HSE06 with spin-orbit coupling predicts that Hg2PoTe (Cmmm) has a signed inversion gap at the HSE06 level (positive if normal, negative if inverted) of -0.45 eV.